Calculated properties

C_O-H complex near the a-HfO2/a-InGa3Zn2O8 interface, 6.8 Å from interface 2 on the amorphous InGa3Zn2O8 side by HSE06 (remark: one site in one model; the glass itself may hold the carrier; the passivant doesn't stay bonded at the defect; includes a wider rearrangement of the stack; an unsure charge correction; this method missed its lab check) -> trap energy E_T − E_V for the +7/-1 transition, with respect to the a-InGa3Zn2O8 valence band 2.79 eV
an O vacancy near the interface of amorphous Al2O3 on amorphous InGa3Zn2O8, 2.0 Å into the amorphous Al2O3 from interface 1 by r²SCAN (remark: one site in one model; one charge is only metastable; the defect moves or rebonds away from this site; an unsure charge correction; a lower structure may be missing; the same calculation in HSE06 missed its lab check) -> trap energy E_T − E_V for the +2/+1 transition, with respect to the a-InGa3Zn2O8 valence band 3.86 eV, trap energy E_T − E_V for the +2/0 transition, with respect to the a-InGa3Zn2O8 valence band 2.76 eV